Calculations on the reaction Hf(NH)Br4* → Hf(NH)Br3* + Br* on Hf/N-terminated HfN(100) with RPBE//rev-vdW-DF2 yield a transition-state energy relative to the adsorbed reactant of 0.37 eV.
With r²SCAN, we obtain for an O atom (bonded to 1 In and 2 Ga at 1.81 to 2.08 Å) in amorphous In-Ga-O with In:Ga = 1:5 (sample 7, generated by quenching, no defect introduced) (remark: such values missed their lab check; a learned potential made the glass) a nuclear quadrupole coupling constant C_Q of ¹⁷O of 5.68 MHz and an EFG asymmetry parameter η of 0.16.
With r2SCAN+rVV10, we obtain for an N atom (bonded to 2 H and C, and to Si of the surface) of intact adsorbed EtNH2 on bare Si(100) p(2×2) surface with tilted dimers (areal coverage of 0.85 per square nanometer) a bond distance R(N–H) of 1.02 Å, a bond distance R(N–C) of 1.49 Å, a r(N_ads–Si_surf) of 1.93 Å and a height relative to the topmost heavy atom of the surface before adsorption of 1.3 Å.
With rev-vdW-DF2, we obtain for the reaction ScCp2Cl* → ScCpCl* + (Cp)* on Al/Sc-terminated Al3Sc(111) precovered with 15.3 Al per nm² (surface cell area 2.03 nm²) (remark: this method missed its lab check on clean surfaces' barriers; the surface itself rearranges; the layer rearranges into a higher form than its reference, and a lower one may exist; only an estimate, as no saddle converged; DFT didn't follow the whole path) a transition-state energy relative to the adsorbed reactant of 1.13 eV and a transition-state energy referenced to the vapour-phase reactant of -0.56 eV.
With DD-RSH-CAM, we obtain for a Li(i) center in As2Se3 (C2/m, #12) (remark: this charge state isn't settled) a shortest Li–Se bond length, q = -1 of 2.67 Å.
With r2SCAN+rVV10//rev-vdW-DF2, we obtain for Ni(cyclo[CCHCHCHCH])(NO)* on Al-terminated NiAl(100) (remark: the same calculation in rev-vdW-DF2 missed its lab check; an adsorbate's ring lies on the surface, and has nearly left its metal; some starts fell apart, so it may be short-lived) a ΔEf (vs. Ni(s), CH4(g), NH3(g), H2O(g), H2(g)) of 6.51 eV.
With r2SCAN on HSE06 geometries, we obtain for Pt on Al's site in wurtzite AlN (P63mc) (charge 0, spin 3/2, about C3v symmetry, nucleus: N with 3 Al at 1.87 to 1.88 Å and 1 Pt at 2.09 Å, 2.09 Å from the atom with the most spin, mean of 3 alike) an e²Qq/h (¹⁴N) of 2.55 MHz and a spin-up minus spin-down electron count in the atom's Voronoi cell of 0.300 electrons.
Calculations on the first intermediate in the aqueous cleavage of the Si-N bond of Si(NH2)2(OH)-N(SiH3)2 (a cluster model of silicon nitride) by HO2⁻ (keeping its O-O bond) (3 further explicit waters, etchant at 1 mol/L, associative path; at this point: adduct) with ωB97M-V/SMD//B3LYP-D4 yield a Wiberg bond order (WBO) of the silicon–nitrogen bond to the leaving group of 0.67, a central Si atomic charge (IAO) of 1.72 e and a leaving N atom charge (IAO) of -1.33 e.
With harmonic transition-state theory on r2SCAN+rVV10//rev-vdW-DF2, we obtain for HI* + Cl* → HCl* + I* on Ir(111) (7.8 Cl/nm² precoverage) (surface cell area 1.03 nm²) (remark: the same calculation in rev-vdW-DF2 missed its lab check on clean surfaces' barriers; the layer rearranges into a higher form than its reference, and a lower one may exist; the barrier may be too high, as the path starts above the reactants' lowest state; the search may have missed a lower arrangement of the layer) a common logarithm of the rate constant of the forward reaction in s⁻¹ per site, at 200 °C and unit coverages of 0.6, a common logarithm of the rate constant of the forward reaction in s⁻¹ per site, at 300 °C and unit coverages of 2.6, a common logarithm of the rate constant of the forward reaction in s⁻¹ per site, at 400 °C and unit coverages of 4.0 and a log10 of the reverse rate constant in s⁻¹ at 300 °C, per site at unit coverages of -4.9.
Calculations on V(O)-mediated C(O) diffusion in cubic Y2O3 (path: the lowest for long-range travel, charge -2) with GGA-PBEsol (remark: a rival form or path lies close; not checked against measurements) yield a minimum eigenvalue of ΔPij = Pij(saddle) − ⟨Pij(ground state)⟩, averaged over orientations, P being the elastic dipole tensor (positive for expansion) of -0.1 eV, an intermediate principal value of the saddle-point elastic dipole tensor relative to the orientation-averaged ground state (positive = expansive) of 4.0 eV and a highest principal value of the activation elastic dipole tensor (saddle point minus orientation-averaged ground state, positive for expansion) of 12.9 eV.
With r2SCAN ΔSCF on r2SCAN+rVV10 geometries, we obtain for a C atom (bonded to O and 2 C, and to O of the surface) of intact adsorbed hexafluoroacetylacetone (enol) on fluorinated (001)-oriented m-HfO2 slab with 7.6 bridge-bonded F atoms per nm² (areal coverage of 0.95 per square nanometer) (remark: not checked against measurements; one of several forms of this termination; the surface is metastable, as it has a lower form; at best metastable, as a reacted form is lower) a C 1s BE shift from the C site in an isolated Hhfac molecule coordinated to O and 2 C (adjacent non-hydrogen atoms at 1.31, 1.36 and 1.52 Å) of 0.40 eV, an initial-state part of the C 1s shift (relative to C bonded to O and 2 C in gaseous Hhfac, 1.31, 1.36 and 1.52 Å from its heavy neighbours) of 1.35 eV and a final-state (screening) part of the C 1s shift (relative to C bonded to O and 2 C in gaseous Hhfac, 1.31, 1.36 and 1.52 Å from its heavy neighbours) of -0.95 eV.
Calculations on CO adsorbed on InP(100)-(2×2), ending in P dimers with one H each (molecular adsorbate, areal density 0.72 nm⁻²) with rev-vdW-DF2//r2SCAN+rVV10 (remark: not checked against measurements; at best metastable, as a reacted form is lower in r2SCAN+rVV10; a bond of the surface opens) yield an adsorption energy, defined as E(adsorbate/surface) − E(surface) − E(free adsorbate) of -0.24 eV.
With r2SCAN + T-matrix, we obtain for a H(As) center in zinc-blende GaAs (F-43m, #216) (q = -2, off-site relaxation to a geometry resembling H_i + neighboring vacancy) (remark: not checked against measurements; the defect's scattering is probably a little low; a charged defect's resonance can depend on the cell's size; rough, as an atom is too loosely held to be harmonic) a minimum resonant phonon-scattering frequency, sharp or broad, from the phase shifts δ(ω) of 0.87 THz.
With HSE06 on r2SCAN geometries, we obtain for a Zn atom (bonded to 5 O; 3.38 Å from the defect) at interstitial H (charge -1; as a hydroxyl; nearest metals Zn at 2.4 Å, In at 2.4 Å, Zn at 2.4 Å, In at 2.5 Å and Zn at 2.9 Å) in a-InGaZnO (In:Ga:Zn = 5:1:6) (remark: such values missed their lab check; a learned potential made the glass; the structure isn't a minimum in HSE06; it may ionize in a larger cell; metals trap two of the electrons, and in HSE06 such forms are almost never as stable as charge +1; the sign means little, as η is near 1) a ⁶⁷Zn NQCC (C_Q) of -24.3 MHz.
With r²SCAN, we obtain for a vacant Sb site at the Sb-core 30° Shockley partial dislocation in AlSb (F-43m, #216) (Burgers vector 1/6⟨112⟩, line along ⟨110⟩, glide plane (111), core structure: glide set, with its core atoms paired along the line, one defect per 17.5 Å of line) (remark: not checked against measurements) a (+1/-1) transition level above the bulk valence band maximum for the defect in bulk material of 0.50 eV and a (-1/-3) transition level above the bulk valence band maximum for the defect in bulk material of 0.97 eV.
With PBEsol ΔSCF on r2SCAN+rVV10 geometries, we obtain for a C atom (in C4H12N2Sb; bonded to 3 H and N; one of 4 alike) of the adsorbed product of the step O-H* + Sb(NMe2)3 → O-Sb(NMe2)2* + HNMe2 on hydroxylated α-Al2O3(0001) surface with 15.3 bridging OH groups per nm² (areal coverage of 0.73 per square nanometer) (remark: its lab check passed, but had no case like this; the product may have lower forms; less sure, as electrons probably drifted into a level that the hole pulls down) a C 1s core-level binding energy (CLBE, from the surface's pre-adsorption vacuum level, aligned to one measured peak) of 290.12 eV.
Calculations on an intermediate in the gas-phase formation of SnBrCl and BBr2Cl from SnCl2 and BBr3 via ligand exchange (spin singlet, original and newly formed bonds coexisting) with ωB97X-D3(BJ) yield an entropy difference ΔS vs. free reactants (298 K, 1 bar) of -165.6 J/(mol K) and an overall charge on the first reactant's atoms by Hirshfeld (stockholder) partitioning of 0.17 e.
Calculations on the second transition structure along the aqueous reaction pathway for water-induced In–P scission in InP modeled as an In(OH)2(H2O)-PH2 cluster (2 further explicit waters, in pure water, hydrolysis; at this point: In-P breaks) with B3LYP-D4/C-PCM yield a magnitude of the unstable-mode frequency of 50 cm-1.
With DD-r2SCAN, we obtain for the N(O)–Ti(Hf) pair in ordered Hf0.5Zr0.5O2 (Pc, #7) (ordered phase of the alloy, minimum-energy defect configuration at each q) (remark: not checked against measurements) a trace of the relaxation volume tensor for q = +3, EF at the VBM of 1.0 Å^3, a defect relaxation volume in charge state +3 at EF = E_CBM of 7.5 Å^3, a strain derivative of the defect formation energy, dE_f/dε, for biaxial tension in the (001) plane, q = +3, EF at the VBM of -9 meV/% and a strain derivative of the defect formation energy under uniaxial tension along [100], charge state +3, Fermi level at the VBM of -20 meV/%.
With optB86b-vdW on r2SCAN geometries, we obtain for Cd impurity in RhSi (Pnma, #62) (rich limits from the elemental reference phases or the onset of spontaneous vacancy formation, neglecting secondary compound phases) (remark: the same calculation in r2SCAN missed its lab check) an equilibrium activation energy Q for diffusion via Si vacancies in the Rh-rich limit, measured from its lowest-energy site of 2.18 eV and an activation energy for Si-vacancy-mediated diffusion at equilibrium under Si-rich conditions, referenced to the most stable site of 5.21 eV.
Calculations on O vacancy near the amorphous La2O3/amorphous SiO2 interface (layer: amorphous La2O3, distance from interface 2: 0.8 Å, bonded atoms: 3 La + 1 Si) with HSE (remark: one site in one model; the defect moves or rebonds away from this site; this method missed its lab check) yield an a_iso (139La, atom with the most spin, q = +1) of 444.8 MHz.
Calculations on a C atom (bonded to H and 2 C, and to La of the surface) of intact adsorbed acetylacetone (enol) on hydroxylated hexagonal La2O3(0001), with 10.0 OH per nm² (coverage 0.83 per nm²) with r2SCAN+rVV10 (remark: one of several forms of this termination; the surface is metastable, as it has a lower form; at best metastable, as a reacted form is lower; a bond of the surface opens) yield a bond distance R(C–H) of 1.09 Å, a d_min(C–C) of 1.37 Å, a longest C–C bond of 1.52 Å, a r(C_ads–La_surf) of 3.02 Å and a height relative to the topmost heavy atom of the surface before adsorption of 1.3 Å.
Calculations on an O atom (bonded to 4 In; 3.94 Å from the defect) at interstitial H (charge +1; as a hydroxyl; nearest metals Zn at 2.3 Å, In at 2.4 Å, In at 2.4 Å, In at 2.6 Å and In at 3.7 Å) in amorphous In-Zn-O with In:Zn = 5:1 with LAK on r2SCAN geometries (remark: such values missed their lab check; a learned potential made the glass) yield a nuclear quadrupole coupling constant C_Q of ¹⁷O of 1.80 MHz.
With HSE06-D3(BJ)//r2SCAN+rVV10, we obtain for the etch step (*P)2(*PBr)GaBr → the surface without it + GaBr(g) (GaBr leaving; once the site has reacted with 1 Br2) on bare GaP(110) (1.25 nm² cell) (remark: not checked against measurements; a spin crossing wasn't calculated; it's only for a move to another site; the saddle may be that of another motion) a maximum energy climb along the path through desorption, from any state to a later one of 3.38 eV.
Calculations on the gas-phase protolysis ScCp2Cl + HCOOH → Sc(HCOO)CpCl + CpH with transition-state theory with Eckart tunneling on r2SCAN-D4//ωB97X-D3(BJ) (remark: the same calculation in ωB97M-V missed its lab check on rates; overstated, as the saddle lies below the reactants) yield a log₁₀ of the rate coefficient in cm³ molecule⁻¹ s⁻¹ at 100 °C in the high-pressure limit of -10.9, a log₁₀ of the rate coefficient in cm³ molecule⁻¹ s⁻¹ at 200 °C in the high-pressure limit of -11.8, a log₁₀ of the rate coefficient in cm³ molecule⁻¹ s⁻¹ at 300 °C in the high-pressure limit of -12.4 and a log₁₀ of the rate coefficient in cm³ molecule⁻¹ s⁻¹ at 400 °C in the high-pressure limit of -12.8.
With HSE, we obtain for the Cl(O)–Sc(Zr) pair in m-ZrO2 (charge +1, spin 1/2, on the O site with 3 Zr at a mean 2.09 Å, about C1 symmetry, nucleus: Sc with 6 O at 2.01 to 2.30 Å and 1 Cl at 2.41 Å, part of the defect, 2.3 Å from the atom with the most spin) (remark: this charge is never the stable one) a spin-up minus spin-down electron count in the atom's Voronoi cell of -0.007 electrons, a Ns↑ − Ns↓ in the atom's PAW sphere of -0.001 electrons, a local p-channel spin population (PAW-sphere projection) of -0.001 electrons and a d-projected spin magnetization within the atom's PAW sphere of -0.006 electrons.
Calculations on a surface O atom (bonded to 3 Ti, and to Al of the adsorbate; 1.2 Å below the adsorbate-free surface's top heavy atom) beside the adsorbed product of the step AlMe2* → AlMe* + Me* (earlier: AlMe3 monomer dissociates at its bond to Me) on bare (101) surface of anatase TiO2 (areal coverage of 0.86 per square nanometer) with r2SCAN on r2SCAN+rVV10 geometries (remark: the product may have lower forms) yield a ground-state QTAIM charge of O of -1.39 e and a Bader charge of O with the core hole (hole charge included) of -0.87 e.
Calculations on Cl atom loss from the rearranged gas-phase MoCl5(NiPr2)⁺ ion to give MoCl4(NiPr2)⁺ with ωB97M-V//ωB97X-D3(BJ) (remark: not checked against measurements; the ion is at best metastable) yield an energy change on dissociation at 0 K of 0.92 eV.
Calculations on a surface Ge atom (bonded to 3 Ge, and to Zr of the adsorbate; 0.2 Å below the adsorbate-free surface's top heavy atom; one of 2 alike) beside intact adsorbed Zr(NMe2)4 on bare Ge(100) p(2×2) surface with tilted dimers (areal coverage of 0.78 per square nanometer) with PBEsol ΔSCF on r2SCAN+rVV10 geometries (remark: its lab check passed, but had no case like this; a 3p hole stands in for the 3d one) yield a Ge 3d5/2 core-level binding energy (CLBE, from the surface's pre-adsorption vacuum level, aligned to one measured peak) of 33.34 eV and a Ge 3d5/2 binding energy shift relative to the substrate peak of -0.48 eV.
With RPBE//r2SCAN+rVV10, we obtain for the reaction Cu(PF3)* + PF3(g) → Cu(PF3)2* at a top Cu atom (originally bonded to 4 Cl) on CuCl2(001) (1.67 nm² cell) (remark: not checked against measurements; a lower magnetic state may exist; a state may be metastable; an electron also moves, which the equation doesn't show; another spin state is close in energy; its electronic state is in doubt) a reaction energy of the ligand uptake step of 0.09 eV.
Calculations on Ni(CH3C(O)CHC(CH2)O)(acac) adsorbed on Ni/Si-terminated NiSi(010) (axes b < a < c) (acac: acetylacetonate) with rev-vdW-DF2 yield a closest Ni(ads)–Si(surf) contact of 2.21 Å, a shortest Ni_ads–Ni_surf distance of 2.56 Å, a closest C(ads)–Si(surf) contact of 1.98 Å, a closest O(ads)–Si(surf) contact of 1.75 Å, a closest O(ads)–Ni(surf) contact of 2.13 Å and a longest intra-adsorbate C-C bond length of 1.51 Å.
Calculations on the band of the C-C stretch of CH bonded to two C and Ru (mixed with the bend of CH bonded to two C and Ru; the highest in wavenumber of 4 such; 4 modes per cell) at the reacting site after the step RuCp2 → C10H9Ru* + H* (RuCp2 dissociates at a C-H bond of a ring) on bare Ru(0001) (1.0 nm² cell) with r2SCAN+rVV10 (remark: not checked against measurements; the product may have lower forms) yield an out-of-plane IR intensity per cell of 0.1 km/mol.